| Compound | Symmetry | Case | Theory | Remark | Density of states within about 0.2 eV of the Fermi level [states/eV per atom] |
|---|---|---|---|---|---|
| TiTaNiAu | No. 99 | (110) face, 4.5 Å slab | r²SCAN | - | 0.983 |
| Pd4Au3Al | No. 139 | (100) face, 8.2 Å slab | HSE | doubtful | 0.151 |